Task: estimate the r²SCAN+rVV10 result for a single cobalt adatom on the (111) surface of copper with quarter-monolayer nitrogen coverage (remark: not checked against measurements; the adatom is metastable, as it's lower once it enters or rearranges the surface; it may sink or react before it hops; functionals disagree on its spin; the added element's arrangement is assumed).
Answer: hopping barrier along the easiest diffusion direction 0.848 eV

Q: What does PBEsol give for an individual S atom on the (0001) surface of Zr (remark: the same calculation in r2SCAN+rVV10 missed its lab check on barriers)?
A: The hopping barrier along the easiest diffusion direction is 0.122 eV.